Computed values

amorphous Al2O3 with 7.2 OH per nm², carrying the product of O-H* + Ru(acac)2(CO)2 → O-Ru(acac)(CO)2* + Hacac, reaction Ru(acac)(CO)2* + H2 → RuH(CO)2* + Hacac, in-plane cell area 2.22 nm² | r2SCAN+rVV10 (remark: one patch of a glass that a learned potential made; the slab has a lower form) | length of the Ru-H bond created by the reaction, measured in the product 1.57 Å
Si(100)-(2×1), with one H on each dimer atom, carrying the product of Si-H* + Ru(cymene)(chd) → Si-Ru(cymene)(chd·H)*, reaction Ru(cymene)(chd·H)* + H2 → Ru(chd·H)(H2)* + cymene (with further changes of bonds), in-plane cell area 1.18 nm² | r2SCAN+rVV10 (remark: other bonds change too; the precursor's own reaction is doubtful) | length of the Ru-H bond created by the reaction, measured in the product 1.68 Å
β-Si3N4(0001) with 6.0 OH and 6.0 NH per nm², carrying the product of O-H* + RuCpEt(CO)2 → O-Ru(C5H5)(CO)2* + C2H6, reaction Ru(C5H5)(CO)2* + H2 → RuH(CO)2* + CpH, in-plane cell area 1.50 nm² | r2SCAN+rVV10 (remark: the slab has a lower form) | length of the Ru-H bond created by the reaction, measured in the product 1.55 Å
methylated amorphous SiO2 (a model of SiOCH), with 2.8 Si-CH3 and 1.4 OH per nm², carrying the product of O-H* + Ru(dmpd)2 → O-Ru(dmpd)* + Hdmpd, reaction Ru(dmpd)* + H2 → RuH* + Hdmpd, in-plane cell area 1.45 nm² | r2SCAN+rVV10 (remark: one patch of a glass that a learned potential made; the precursor's own reaction is doubtful; the slab may have a lower form) | length of the Ru-H bond created by the reaction, measured in the product 1.56 Å